Q: What does transition-state theory on HSE06-D3(BJ)//r2SCAN+rVV10 give for the reaction Mo(cht)(CO)3 → Mo(cht)(CO)2* + CO (Mo(cht)(CO)3 = tricarbonyl(cycloheptatriene)molybdenum) on amorphous HfO₂ with 6.7 OH/nm² (1.19 nm² periodic slab, gas held at 10 Pa) (remark: r2SCAN+rVV10 missed its lab check on sticking probabilities; one patch of a glass that a learned potential made; the saddle may be that of another motion)?
A: The log10(net TOF / s⁻¹) at 150 °C, without competing reactions is -6.8, the log10(net TOF / s⁻¹) at 250 °C, without competing reactions is -5.0, the log10(net TOF / s⁻¹) at 350 °C, without competing reactions is -4.6 and the log10(net TOF / s⁻¹) at 450 °C, without competing reactions is -4.3.

Task: estimate the r2SCAN+rVV10 result for trimethylgallium adsorbed on a full inhibitor layer of aniline (bound by aniline → C6H6N* + ½ H2; 4.5 per nm²), less one molecule per cell, on pristine TiN(100) (slab cell with a surface area of 1.78 nm²).
Answer: shortest C–Ti distance between the molecule and the surface (C in the molecule, Ti in the surface) 2.76 angstrom, height of the precursor's Ga relative to the undisturbed layer's topmost non-H atom -1.7 angstrom and total Bader charge of the adsorbed molecule -0.03 e

Task: estimate the rev-vdW-DF2//r2SCAN+rVV10 result for bis(ethylcyclopentadienyl)ruthenium adsorbed on a full inhibitor layer of (dimethylamino)trimethylsilane (bound by SiMe3(NMe2) → SiC5H14N* + ½ H2; 1.9 per nm²), less one molecule per cell, on clean copper (110) surface (slab cell with a surface area of 1.08 nm²) (remark: not checked against measurements).
Answer: adsorption energy of the intact molecule, negative when bound -1.07 eV

Q: What does transition-state theory on r2SCAN+rVV10 give for the reaction [C5H4N]* + Mo(cht)(CO)3 → [C5H4N]Mo(cht)(CO)2* + CO (Mo(cht)(CO)3 = tricarbonyl(cycloheptatriene)molybdenum) at a full inhibitor layer of pyridine (bound by pyridine → C5H4N* + ½ H2; 4.7 per nm²), less one molecule per cell, on clean tungsten (110) surface (1.48 nm² periodic slab, gas held at 10 Pa) (remark: not checked against measurements; from a constrained structure, not a true saddle; the true top may be higher; with estimated vibrations)?
A: The log10 of the prefactor of the reaction from the adsorbed state in s⁻¹ at 250 °C is 9.4.

Q: What does rev-vdW-DF2//r2SCAN+rVV10 give for the reaction [C8H17O3P]H* + Hf(NMe2)4 → [C8H17O3P]Hf(NMe2)3* + HNMe2 (Hf(NMe2)4 = tetrakis(dimethylamido)hafnium) at a full inhibitor layer of octylphosphonic acid (bound by OctPO3H2 + OH* → PC8H18O3* + H2O; 4.1 per nm²), less one molecule per cell, on amorphous SiO₂ with 4.1 OH/nm² (slab cell with a surface area of 1.45 nm²) (remark: not checked against measurements; one patch of a glass that a learned potential made; the reference layer relaxed to a lower form; the slab has a lower form)?
A: The reaction energy with the products still adsorbed, referenced to the separated reactants is -1.12 eV.

Task: estimate the transition-state theory on rev-vdW-DF2//r2SCAN+rVV10 result for the reaction Ru(acac)3 → C15H20O6Ru* + H* (by C-H scission; Ru(acac)3 = tris(acetylacetonato)ruthenium) at a full inhibitor layer of butanethiol (bound by BuSH → C4H9S* + ½ H2; 5.7 per nm²), less one molecule per cell, on clean ruthenium (0001) surface (1.57 nm² periodic slab, gas held at 10 Pa) (remark: not checked against measurements; a product has no bond to the surface, and might desorb; with estimated vibrations).
Answer: log10 kr (reverse reaction, kr in s⁻¹) at 250 °C 3.0

Task: estimate the transition-state theory on r2SCAN+rVV10 result for the reaction Ru(acac)2(CO)2 → Ru(acac)(CO)2* + acac* (Ru(acac)2(CO)2 = bis(acetylacetonato)dicarbonylruthenium) on clean molybdenum (110) surface (1.54 nm² periodic slab, gas held at 10 Pa) (remark: this method missed its lab check on sticking probabilities; a higher saddle may lie on the way; a lower path may exist; a structure isn't fully relaxed; an unconfirmed saddle; the saddle may be that of another motion; with estimated vibrations).
Answer: log10 kr (reverse reaction, kr in s⁻¹) at 250 °C 4.2 and log10 of the reaction probability at 250 °C 0.0